Fe3Ni2Cu in C2, monoclinic was studied in PET-OMat-S (machine-learned potential), where its bulk modulus equals 141 GPa.
The neutral V_Ge defect (site 2 of 3) in BaSi2-type strontium digermanide (24-atom cell, Ge-rich) was studied in HSE06, where its E_f equals 1.2 eV.